crystal; symmetry; case; method; result
LiAuCuIn; F-43m; (110) surface, 4.4 Å film; DFT (PBEsol); "average distance from each atom to its closest neighbor 2.651 Å; z_max − z_min of the slab's atomic positions 3.314 Å; shortest nearest-neighbor distance 2.567 Å"
dicopper tin trisulfide (Cu₂SnS₃); Cc; (010) surface plane, 11.4 Å thick film; DFT (PBEsol); "average distance from each atom to its closest neighbor 2.282 Å; z_max − z_min of the slab's atomic positions 9.879 Å; shortest nearest-neighbor distance 2.199 Å"
SnO; Pmn21; sheet, 4 layers; PBE+D3(BJ); "average distance from each atom to its closest neighbor 2.153 Å; thickness d from the bottommost to the topmost atom 19.97 Å; average spacing between neighboring layers 5.759 Å"
indium metal (In); Im3̄m; (110) surface plane, 10.7 Å thick film; DFT (PBE); "average distance from each atom to its closest neighbor 3.231 Å; z_max − z_min of the slab's atomic positions 7.885 Å; shortest nearest-neighbor distance 3.197 Å"
ditantalum silicide (Ta₂Si); I4/mcm; (101) surface plane, 7.8 Å thick film; DFT (PBEsol); "average distance from each atom to its closest neighbor 2.567 Å; z_max − z_min of the slab's atomic positions 6.229 Å; shortest nearest-neighbor distance 2.489 Å"
TiNb₃O₈(010) surface; Cmmm; 6.9 Å thick film; DFT (PBE); "average distance from each atom to its closest neighbor 1.942 Å; z_max − z_min of the slab's atomic positions 6.409 Å; shortest nearest-neighbor distance 1.884 Å"
dicobalt boride (Co₂B); I4/mcm; (101) surface plane, 6.5 Å thick film; DFT (PBE); "average distance from each atom to its closest neighbor 2.047 Å; z_max − z_min of the slab's atomic positions 5.242 Å; shortest nearest-neighbor distance 1.983 Å"
BiSbTa₂Se₈; -; isolated sheet; DFT (PBEsol); "average distance from each atom to its closest neighbor 2.617 Å; thickness d from the bottommost to the topmost atom 3.417 Å; unit cell dimension a 7.069 Å; b-axis lattice constant 13.38 Å; average distance from Sb to its 6 nearest neighbors 2.852 Å; average distance from Bi to its 6 nearest neighbors 2.905 Å"
Si₂CGe(112̄0) surface; P3m1; 3.4 Å thick film; DFT (PBEsol); "average distance from each atom to its closest neighbor 1.927 Å; z_max − z_min of the slab's atomic positions 2.877 Å; shortest nearest-neighbor distance 1.771 Å"
aluminium nitride (AlN); -; (101̄0) surface plane, 10.7 Å thick film; DFT-LDA; "average distance from each atom to its closest neighbor 1.830 Å; z_max − z_min of the slab's atomic positions 8.829 Å; shortest nearest-neighbor distance 1.760 Å"
Ba2CuO3; Immm; (010) surface, 6.2 Å film; DFT (PBEsol); "average distance from each atom to its closest neighbor 2.151 Å; z_max − z_min of the slab's atomic positions 3.968 Å; shortest nearest-neighbor distance 1.874 Å"
GaInNAs(112̄0) surface; P3m1; 3.7 Å thick film; DFT (PBEsol); "average distance from each atom to its closest neighbor 2.030 Å; z_max − z_min of the slab's atomic positions 2.967 Å; shortest nearest-neighbor distance 1.834 Å"